Simulation summary

transition-state theory on rev-vdW-DF2//r2SCAN+rVV10 gives the reaction O-H* + GaCl3 → O-GaCl2* + HCl at a full inhibitor layer of aniline (bound by aniline + OH* → C6H6N* + H2O; 4.2 per nm²), less one molecule per cell, on amorphous HfO₂ with 6.7 OH/nm² (cell footprint 1.19 nm², gas pressure set to 10 Pa) (remark: not checked against measurements; one patch of a glass that a learned potential made; with estimated vibrations) a log10 of net reaction events per site per second at 150 °C, disregarding competing reactions of 3.0, a log10 of net reaction events per site per second at 250 °C, disregarding competing reactions of 2.3 and a log10 of net reaction events per site per second at 350 °C, disregarding competing reactions of 1.8.